* Au₃AgRb₂Cs₂S₂Se₂ (P1, #1): HSE06 formation enthalpy -0.81 eV per atom
* NiCo₆Ti₅ (Immm, #71): r2SCAN+rVV10 (remark: doubtful: it includes the strain energy of another functional's geometry) formation enthalpy -0.28 eV per atom